Calculated properties

We ran r2SCAN+rVV10 with PBEsol's Born charges and ε∞ on the 8-formula-unit SrTiO₃ perovskite supercell with 1 Y substituted for Ti and 1 F for O (lowest arrangement found, stress-free, space group P1, pseudocubic axes a ≤ b ≤ c, single domain at 0 K and fixed strain) (remark: this method missed its lab check; the cell is polar, so this may be a frozen ferroelectric's response; omits the quantum motion that keeps real SrTiO3 non-polar) and found that its mean zero-frequency dielectric permittivity ε(0) is 61.1, its static dielectric constant along a is 74.1, its ε_b(0) is 61.3 and its static permittivity ε_c is 48.0.
We ran PBEsol on magnesium-doped ZrO₂, monoclinic P21/c polymorph, 6.25% cation-site substitution, 3.12% of O sites vacant as compensation (clamped to the polar phase's (001) plane at -2% biaxial strain, in its own lowest orientation, one quasi-random Zr30Mg2O62 cell) (remark: not checked against measurements) and found that its mean static dielectric constant at fixed strain is 18.7, its out-of-plane static dielectric constant (constant strain, long axis parallel to the film normal, twofold axis perpendicular to it) is 16.5, its mean high-frequency relative permittivity is 5.15, its smallest eigenvalue of the static ε_r tensor at zero strain change is 16.4, its intermediate principal value of the clamped static dielectric tensor is 19.6 and its highest principal component of the static clamped-strain permittivity is 20.1.
We ran PBEsol on anatase TiO₂:Al (2 Al replacing Ti, 1 O vacancy, 8-formula-unit cell) (lowest arrangement found, (101) film at -2% biaxial strain, space group P-1, the ideal anatase cell's axes, single domain at 0 K and fixed strain) (remark: the same calculation in r2SCAN+rVV10 missed its lab check; the anatase cell is partly reconstructed; functionals give different space groups; for one orientation of the dopants) and found that its mean zero-frequency dielectric permittivity ε(0) is 19.4, its out-of-plane static κ is 17.1, its static dielectric constant along a is 16.2, its ε_b(0) is 22.3 and its static permittivity ε_c is 19.6.
We ran r2SCAN+rVV10 on tetragonal (P42/nmc) ZrO2 with Y on 12.5% of the cation sites and compensating vacancies on 3.12% of the O sites, with the dopants filling adjacent cation planes in turn, normal to the polar phase's a axis (stress-free, Zr28Y4O62 cell) (remark: this method missed its lab check; the tetragonal cell is distorted, and is tetragonal only on average) and found that its mean static dielectric constant at fixed strain is 38.6, its smallest eigenvalue of the static ε_r tensor at zero strain change is 24.3, its intermediate principal value of the clamped static dielectric tensor is 37.3 and its highest principal component of the static clamped-strain permittivity is 54.2.
We ran r2SCAN+rVV10 with PBEsol's Born charges and ε∞ on rutile TiO₂ with 1 Ti replaced by Sr and 2 by Ta in a supercell of 8 formula units (lowest arrangement found, stress-free, space group Cm, the ideal rutile cell's axes a ≤ b, single domain at 0 K and fixed strain) (remark: this method missed its lab check; the cell is polar, so this may be a frozen ferroelectric's response; undoped rutile TiO2 comes out much too soft) and found that its mean zero-frequency dielectric permittivity ε(0) is 38.8, its static dielectric constant along a is 37.9, its ε_b(0) is 37.9 and its static permittivity ε_c is 40.7.
We ran r2SCAN on tetragonal (P42/nmc) ZrO2 with Mg on 3.12% of the cation sites and Ta on 6.25% of the cation sites (stress-free, one quasi-random Zr29Ta2MgO64 cell) (remark: the same calculation in r2SCAN+rVV10 missed its lab check; functionals disagree widely) and found that its mean static dielectric constant at fixed strain is 77.7, its smallest eigenvalue of the static ε_r tensor at zero strain change is 19.0, its intermediate principal value of the clamped static dielectric tensor is 91.5 and its highest principal component of the static clamped-strain permittivity is 122.5.
When Al/F co-substituted anatase TiO₂ with 1 Al on the Ti sublattice and 1 F on the O sublattice per 8 f.u. (lowest arrangement found, stress-free, space group Cm, the ideal anatase cell's axes a ≤ b, single domain at 0 K and fixed strain) is calculated with PBEsol (remark: the same calculation in r2SCAN+rVV10 missed its lab check), the mean zero-frequency dielectric permittivity ε(0) is 43.4, the static dielectric constant along a is 54.7, the ε_b(0) is 51.3 and the static permittivity ε_c is 24.0.
We ran LDA on monoclinic (P21/c) ZrO2 with Ni on 6.25% of the cation sites and compensating vacancies on 3.12% of the O sites (stress-free, one quasi-random Zr30Ni2O62 cell) (remark: the gap is narrow, which makes responses unsure) and found that its mean static dielectric constant at fixed strain is 18.9, its smallest eigenvalue of the static ε_r tensor at zero strain change is 15.9, its intermediate principal value of the clamped static dielectric tensor is 19.6 and its highest principal component of the static clamped-strain permittivity is 21.1.
We ran LDA on tetragonal (P42/nmc) Hf0.5Zr0.5O2 with Mg on 3.12% of the cation sites and compensating vacancies on 1.56% of the O sites (clamped to the polar phase's (111) plane at -2% biaxial strain, in its own lowest orientation, one quasi-random Zr16Hf15MgO63 cell) (remark: the same calculation in r2SCAN+rVV10 missed its lab check; the tetragonal cell is distorted, and is tetragonal only on average) and found that its mean static dielectric constant at fixed strain is 32.6, its static κ normal to the film at fixed strain, fourfold axis about 55° off the film normal is 37.2, its smallest eigenvalue of the static ε_r tensor at zero strain change is 19.4, its intermediate principal value of the clamped static dielectric tensor is 34.7 and its highest principal component of the static clamped-strain permittivity is 43.8.
We ran LDA on perovskite-type SrTiO₃ in which zirconium replaces 1 of the titanium atoms in 4 formula units ((001) film at +1% biaxial strain, space group P1, pseudocubic axes a ≤ b, single domain at 0 K and fixed strain) (remark: the same calculation in r2SCAN+rVV10 missed its lab check; for one orientation of the dopants; the cell is polar, so this may be a frozen ferroelectric's response; omits the quantum motion that keeps real SrTiO3 non-polar) and found that its mean zero-frequency dielectric permittivity ε(0) is 67.5, its out-of-plane static κ is 62.9, its static dielectric constant along a is 66.6, its ε_b(0) is 72.9 and its static permittivity ε_c is 62.9.
When polar orthorhombic (space group No. 29) HfO₂ with La on 6.25% of cation sites, compensating V_O on 1.56% and uncompensated V_O on 1.56% of O sites (stress-free, one quasi-random Hf30La2O62 cell) is calculated with r2SCAN (remark: not checked against measurements), the mean static dielectric constant at fixed strain is 23.1, the mean high-frequency relative permittivity is 5.06, the static dielectric constant along the long a axis at fixed strain is 20.4, the ε_22(0), electronic plus ionic, at fixed strain is 24.5 and the ε_c at fixed strain (static, polar axis) is 24.4.
When Hf₀.₂₅Zr₀.₇₅O₂:Ce (3.12 cat%) in the monoclinic P21/c phase (stress-free, one quasi-random Zr24Hf7CeO64 cell) is calculated with HSE06, the mean static dielectric constant at fixed strain is 19.1, the smallest eigenvalue of the static ε_r tensor at zero strain change is 16.2, the intermediate principal value of the clamped static dielectric tensor is 19.7 and the highest principal component of the static clamped-strain permittivity is 21.5.
We ran r2SCAN on tetragonal Hf₀.₅Zr₀.₅O₂ in P42/nmc with Gd at 6.25% and Ce at 3.12% of the cation sites and O vacancies at 1.56% of the O sites for charge neutrality (stress-free, one quasi-random Zr15Hf14Gd2CeO63 cell) (remark: the same calculation in r2SCAN+rVV10 missed its lab check; the tetragonal cell is distorted, and is tetragonal only on average) and found that its mean static dielectric constant at fixed strain is 45.9, its smallest eigenvalue of the static ε_r tensor at zero strain change is 22.2, its intermediate principal value of the clamped static dielectric tensor is 49.7 and its highest principal component of the static clamped-strain permittivity is 65.7.
We ran r2SCAN+rVV10 with PBEsol's Born charges and ε∞ on rutile TiO2 with 2 Ga for Ti and 1 O vacancy in 24 formula units (lowest arrangement found, stress-free, space group Amm2, the ideal rutile cell's axes a ≤ b, single domain at 0 K and fixed strain) (remark: this method missed its lab check; functionals disagree over twofold along one direction; undoped rutile TiO2 comes out much too soft) and found that its mean zero-frequency dielectric permittivity ε(0) is 238, its static dielectric constant along a is 155, its ε_b(0) is 155 and its static permittivity ε_c is 403.
We ran LDA on tetragonal (P42/nmc) ZrO₂ doped with 12.5 at.% Te (cation basis) (stress-free, one quasi-random Zr28Te4O64 cell) (remark: the same calculation in r2SCAN+rVV10 missed its lab check; the tetragonal cell is distorted, and is tetragonal only on average; the cell is held, and may deform if free; the atoms moved further after the cell was relaxed, which leaves some stress) and found that its mean static dielectric constant at fixed strain is 42.0, its smallest eigenvalue of the static ε_r tensor at zero strain change is 29.1, its intermediate principal value of the clamped static dielectric tensor is 45.3 and its highest principal component of the static clamped-strain permittivity is 51.8.
We ran r2SCAN on m-HfO₂ (space group P21/c) with substitutional Gd at 6.25% and Sc at 6.25% of cation sites plus charge-compensating vacancies at 3.12% of O sites (stress-free, one quasi-random Hf28Gd2Sc2O62 cell) and found that its mean static dielectric constant at fixed strain is 17.5, its smallest eigenvalue of the static ε_r tensor at zero strain change is 15.0, its intermediate principal value of the clamped static dielectric tensor is 18.0 and its highest principal component of the static clamped-strain permittivity is 19.5.
When polar Pca2₁ orthorhombic HfO₂ ((001) film at -3% biaxial strain) is calculated with LDA (remark: not checked against measurements), the mean static dielectric constant at fixed strain is 19.4, the out-of-plane static relative permittivity of the film, strain-clamped is 20.1, the mean high-frequency relative permittivity is 5.19, the static dielectric constant along the long a axis at fixed strain is 17.3, the ε_22(0), electronic plus ionic, at fixed strain is 20.8 and the ε_c at fixed strain (static, polar axis) is 20.1.
We ran r2SCAN on charge-compensated Sc-doped tetragonal ZrO₂ (P42/nmc) with Sc on 6.25% of cation sites and vacancies on 1.56% of O sites (stress-free, one quasi-random Zr30Sc2O63 cell) (remark: the same calculation in r2SCAN+rVV10 missed its lab check) and found that its mean static dielectric constant at fixed strain is 51.1, its smallest eigenvalue of the static ε_r tensor at zero strain change is 19.3, its intermediate principal value of the clamped static dielectric tensor is 65.0 and its highest principal component of the static clamped-strain permittivity is 69.0.
When Pca2₁ HfO₂ with La on 6.25% and Ta on 6.25% of the cation sites ((001) film at +2% biaxial strain, one quasi-random Hf28La2Ta2O64 cell) is calculated with r2SCAN+rVV10 (remark: not checked against measurements), the mean static dielectric constant at fixed strain is 25.9, the out-of-plane static relative permittivity of the film, strain-clamped is 26.0, the mean high-frequency relative permittivity is 4.77, the static dielectric constant along the long a axis at fixed strain is 21.4, the ε_22(0), electronic plus ionic, at fixed strain is 30.4 and the ε_c at fixed strain (static, polar axis) is 26.0.
When tetragonal (P42/nmc) Hf0.5Zr0.5O2 with Ca on 3.12% of the cation sites and compensating vacancies on 1.56% of the O sites (clamped to the polar phase's (111) plane at -2% biaxial strain, in its own lowest orientation, one quasi-random Zr16Hf15CaO63 cell) is calculated with PBEsol (remark: the same calculation in r2SCAN+rVV10 missed its lab check; the tetragonal cell is distorted, and is tetragonal only on average), the mean static dielectric constant at fixed strain is 29.2, the static κ normal to the film at fixed strain, fourfold axis about 55° off the film normal is 29.9, the smallest eigenvalue of the static ε_r tensor at zero strain change is 22.9, the intermediate principal value of the clamped static dielectric tensor is 31.4 and the highest principal component of the static clamped-strain permittivity is 33.2.
When (N, F) co-doped BaTiO₃ perovskite (1 N and 1 F on O sites per 8 f.u.) (lowest arrangement found, stress-free, space group Cm, pseudocubic axes a ≤ b ≤ c, single domain at 0 K and fixed strain) is calculated with r2SCAN+rVV10 with PBEsol's Born charges and ε∞ (remark: this method missed its lab check; functionals disagree over twofold along one direction; the cell is polar, so this may be a frozen ferroelectric's response), the mean zero-frequency dielectric permittivity ε(0) is 93.4, the static dielectric constant along a is 126, the ε_b(0) is 126 and the static permittivity ε_c is 28.0.
We ran HSE06 on Y/Ta co-doped tetragonal ZrO₂ (P42/nmc) with 6.25% Y and 6.25% Ta on the cation sites (stress-free, one quasi-random Zr28Y2Ta2O64 cell) (remark: the same calculation in r2SCAN+rVV10 missed its lab check) and found that its mean static dielectric constant at fixed strain is 51.8, its smallest eigenvalue of the static ε_r tensor at zero strain change is 20.4, its intermediate principal value of the clamped static dielectric tensor is 61.5 and its highest principal component of the static clamped-strain permittivity is 73.6.
When charge-compensated Ba-doped tetragonal Hf₀.₅Zr₀.₅O₂ (P42/nmc) with Ba on 6.25% of cation sites and vacancies on 3.12% of O sites (stress-free, one quasi-random Hf15Zr15Ba2O62 cell) is calculated with r2SCAN (remark: the same calculation in r2SCAN+rVV10 missed its lab check; the tetragonal cell is distorted, and is tetragonal only on average; linear only in small fields), the mean static dielectric constant at fixed strain is 30.4, the smallest eigenvalue of the static ε_r tensor at zero strain change is 24.6, the intermediate principal value of the clamped static dielectric tensor is 30.1 and the highest principal component of the static clamped-strain permittivity is 36.7.
We ran LDA on polar o-Hf₀.₅Zr₀.₅O₂ with 6.25% of the cations replaced by Al and 1.56% of the O sites left vacant as compensation (stress-free, one quasi-random Hf15Zr15Al2O63 cell) and found that its mean static dielectric constant at fixed strain is 25.5, its static dielectric constant along the long a axis at fixed strain is 20.7, its ε_22(0), electronic plus ionic, at fixed strain is 25.5 and its ε_c at fixed strain (static, polar axis) is 30.2.